{"formula": "Cu2O", "sg": "C2/m", "case": "(100) surface", "experiment": "Cu2O (Pn-3m): ionisation energy 5.15 eV (photoemission threshold); Cu2O (cuprite, Pn-3m): electron affinity 3.1 eV (300 K, approximate value)", "xc": "HSE06, as a correction to r²SCAN+U+rVV10", "ionization potential from the HSE06 hybrid functional [eV]": 5.10, "electron affinity (EA) from the HSE06 hybrid functional [eV]": 3.16}
{"formula": "tetragonal cesium gold nitride Cs₂AuN₃", "sg": "P4/mbm", "xc": "r²SCAN+rVV10", "volume [Å³/atom]": 26.4}
{"formula": "rhombohedral lanthanum molybdenum nitride LaMoN₃", "sg": "R3̄c", "xc": "r²SCAN", "magnetic moment [μB/atom]": 0.00}
{"formula": "monoclinic YSbO₃", "sg": "P2₁/c", "xc": "r²SCAN, of the electrons alone, at long wavelengths", "optical birefringence": 0.100, "refractive index": 2.011}
{"formula": "SrLaAlGeO6", "sg": "P42/mmc", "xc": "r²SCAN", "magnetic moment [μB/atom]": 0.00}
{"formula": "monoclinic gallium aluminum nitride Ga₃AlN₄", "sg": "Pm", "experiment": "Al0.25Ga0.75N (alloy, amorphous): optical gap 4.1 eV (film, from transmission cutoff near 300 nm, UV-visible transmission)", "xc": "G0W0 with spin-orbit coupling", "calculated bandgap [eV]": 4.11}
{"formula": "orthorhombic intermetallic NbPtAl", "sg": "Cmcm", "xc": "r²SCAN", "energy relative to competing phases [meV/atom]": 3, "atomization energy per atom [eV per atom]": 6.05, "DOS at the Fermi level [per eV per atom]": 0.34}
{"formula": "Fe2Al3", "sg": "I4/mmm", "xc": "r²SCAN", "largest atomic magnetic moment [μB]": 1.23, "μ0M [T]": 0.00, "absolute spin polarisation at the Fermi level [%]": 0.00, "E(lowest non-FM order) − E(FM) [meV per magnetic atom]": -38}